Simulation summary

## an N vacancy with added O near the interface of Si3N4 on the polar faces of Al0.25Ga0.75N, 1.4 Å into the Al0.25Ga0.75N from interface 1, the metal face, (0001), of Al0.25Ga0.75N against Si3N4
r2SCAN results
remark: one site in one model; shallow levels aren't counted
sole stable charge state within the Al$_{0.25}$Ga$_{0.75}$N band gap: 1 e